Calculated properties

According to r2SCAN, KCu3F8 (space group #12) has a Vzz at the K nucleus of 2.13 ×10²¹ V/m², an asymmetry parameter η of the K EFG tensor of 0.78, an abs(CQ) for K of 3.10 MHz and a maximum potassium nuclear quadrupole resonance (NQR) frequency of 1.70 MHz.
According to r2SCAN, Mg3Si2 (space group #15) has an ε2^inter(0.5 eV) of 21, an ε2^inter(0.75 eV) of 21, an ε2^inter(1 eV) of 18, an ε2^inter(1.25 eV) of 15, an ε2^inter(1.5 eV) of 17 and an ε2^inter(2 eV) of 38.
According to HSE06, ZnAlPS (space group R3m) has a calculated minimum direct energy gap of 3.12 eV and a calculated Eg (with SOC) of 2.98 eV.
At the r2SCAN level, Ag5Zn2Al4 (space group #12) shows a C11 of 178 GPa, a C12 of 77.0 GPa, a C13 of 64.4 GPa, a C22 of 109 GPa, a C23 of 66.3 GPa and a C33 of 173 GPa.
At the r2SCAN+U level, LiBa4Pu3O12 (space group #12) shows an enthalpy of formation of -3.10 eV per atom.
At the r2SCAN+U level, SrCuHg2F8 (space group P-1) shows an absolute difference between majority- and minority-spin VBM energies of 0.21 eV and a width of the fully spin-polarized energy window above the CBM of 0.06 eV.
At the r2SCAN+U level, A-site-ordered perovskite YCu3Mn4O12 (space group #204) shows a mean net atomic charge of Y from Bader analysis of 2.25 e, a mean net atomic charge of Cu from Bader analysis of 1.21 e, a mean net atomic charge of Mn from Bader analysis of 1.97 e and a mean net atomic charge of O from Bader analysis of -1.15 e.
According to r2SCAN, Ca2InAlO5 (space group #36) has an average volume per atom of 12.1 Å³ per atom.
At the r2SCAN+U+rVV10 level, CsNiVBr6 (space group #5) shows a n(Cs 5p) per atom summed over filled states of 6.0, a cesium 5p band centre (filled states only, valence band top at zero) of -7.21 eV, a n(Ni 3d) per atom summed over filled states of 8.3, a nickel 3d band centre (filled states only, valence band top at zero) of -3.45 eV, a n(V 3d) per atom summed over filled states of 3.4 and a vanadium 3d band centre (filled states only, valence band top at zero) of -1.61 eV.
At the r2SCAN level, HfZr8 (space group #191) shows a Hf-5d N(EF) per eV per Hf atom of 0.65 and a Zr-4d N(EF) per eV per Zr atom of 0.68.
According to r2SCAN+U, NaGaUCl6 (space group #163) has an average volume per atom of 30.3 Å³ per atom.
At the r2SCAN level, Ca2PtSn3 (space group #8) shows an enthalpy of formation of -0.71 eV per atom.
At the r2SCAN level, Y4PdIn3 (space group #123) shows an optical dielectric constant (real part, 633 nm) of 1.5 and an Im(ε) at 633 nm of 18.
According to r2SCAN, Sc3RuPd2 (space group #123) has an enthalpy of formation of -0.86 eV per atom.
At the r2SCAN+rVV10 level, Tl4ScBr7 (space group #12) shows a b-axis hole mass mh,b of 0.87 mₑ, a hole eff. mass (24° from ab-plane normal) of 1.2 mₑ and a hole effective mass mh* at 6° to the [10−1] axis of 2.5 mₑ.
According to r2SCAN, Ti4MoCo5 (space group #123) has a logarithmic derivative of the magnetic moment with respect to volume of 1.69 and a bulk modulus of 173 GPa.